Simulation summary

We ran ωB97M-V/C-PCM//B3LYP-D4 on the aqueous cleavage of the Sn-O bond of Sn(OH)3-OGa(OH)2(H2O) (a cluster model of an oxide of In, Ga, Zn or Sn, such as IGZO or ITO) by HF2⁻ (3 additional explicit water molecules, 1 M etchant, alternative to the lowest pathway found, incoming group binds to the metal first) (remark: this method missed its lab check; the metal has fewer neighbors than in many solids, so may react far more easily than its film; the metal may hold too few waters; ωB97M-V's barriers on metals are below measured ones; forms with a further bridge, which can be much lower, were left out) and found that its largest free energy barrier at 25 °C measured from the reactants or any preceding minimum is 57.1 kJ/mol. When a substrate-free Hf0.5Zr0.5O2 film with a thickness of 8 cation layers, cut parallel to the (100) plane of the polar Pca21 crystal (c-axis polarization, alternating hafnium and zirconium planes, uncovered surfaces) is calculated with r2SCAN+rVV10 (remark: not checked against measurements), the ⟨M–O⟩ bond length of 2-coordinated O at the positive polar (P⁺) termination is 2.02 angstrom, the mean net Bader charge of O coordinated to 2 metal atoms at the positive polar face is -1.27 e, the ⟨M–O⟩ bond length of 3-coordinated O at the positive polar (P⁺) termination is 2.08 angstrom, the mean net Bader charge of O coordinated to 3 metal atoms at the positive polar face is -1.31 e, the ⟨M–O⟩ bond length of 4-coordinated O at the positive polar (P⁺) termination is 2.23 angstrom and the mean net Bader charge of O coordinated to 4 metal atoms at the positive polar face is -1.34 e. When an O atom (neighbours Ga at 1.86 Å (which has 4 O), Ga at 1.91 Å (5 O), Ga at 1.98 Å (4 O); 2.23 Å from the defect) at an O vacancy holding one H (charge +1; as H on metal; the missing O was bonded to 3 Ga; nearest metals Ga at 1.8 Å, Ga at 2.0 Å, Ga at 2.3 Å, Zn at 3.2 Å and Ga at 3.3 Å) in a-GaZnO (Ga:Zn = 2:1) is calculated with r2SCAN ΔSCF (remark: not checked against measurements; a learned potential made the glass; without the cell's charged background, about 0.2 eV higher per unit of positive charge), the ΔEB(O 1s) with respect to the pristine-film O average is 0.60 eV. When the octahedral-to-trigonal-bipyramidal conversion [In(OH)3(H2O)3] → [In(OH)3(H2O)2] in water (both S = 0) (reaction balanced with liquid water) is calculated with LC-ωPBE-D3(BJ)/SMD//B3LYP-D4 with no outer waters (remark: not checked against measurements), the Gibbs energy change under standard-state conditions at 25 °C is -9.5 kJ/mol.